Calculated properties

| Formula | Space group | Functional | Result |
|---|---|---|---|
| tetragonal Sr2TiZrO6 (strontium titanium zirconium oxide) | I4/m, tetragonal | PBEsol | static dielectric constant 74.0 |
| ZnPbS2 | P-6m2 | rev-vdW-DF2 | hole mass (harmonic mean over directions) 1.364 m_e |